First-principles data

Formula	Case	Functional	Minimum W–Ru separation [Å]	Minimum W–Al separation [Å]	net Bader charge of the W solute atom [e]	Expansion normal to the boundary relative to the clean boundary [Å]
W substituting for Ru at the Σ3 (111)[1-10] symmetric tilt grain boundary in CsCl-type RuAl	1.62 solute atoms per nm²	r²SCAN	2.39	2.61	-0.02	0.04